Simulation summary

Within PBEsol, Mo4Cu3 (Fmmm) (+2.4% uniaxial strain along [001]) is found to have an average DOS within approximately ±0.2 eV of the Fermi level of 0.632 states/eV per atom, an E_strain of 3.338 meV atom⁻¹ and an applied uniaxial stress (σ > 0 for tension) of 3.061 GPa.